Calculated properties

Formula & Case & Functional & Remark & Electric quadrupole interaction constant C_Q(⁶⁷Zn) [MHz] & Electric-field-gradient (EFG) asymmetry η \\
\hline
a-InGaZnO$_{4}$ (cooling rate 270 K/ps) & Zn atom (bonded to 3 O; 2.86 Å from the defect) at interstitial H (charge -1; as H on metal; nearest metals In at 1.9 Å, In at 1.9 Å, Zn at 2.9 Å, Ga at 3.1 Å and Zn at 3.7 Å) & DFT-r2SCAN & such values missed their lab check; a learned potential made the glass; usually not the lowest form at this charge & 47.5 & 0.68 \\